* Ba2 Ge1 In3 Pt4 (space group P-4m2, no. 115): r2SCAN meta-GGA interband ε2 (3 eV) 7.3, interband ε2 (5 eV) 6.2
* As1 In2 Pd6 (space group P-62m, no. 189): r2SCAN meta-GGA interband ε2 (3 eV) 9.4, interband ε2 (5 eV) 6.1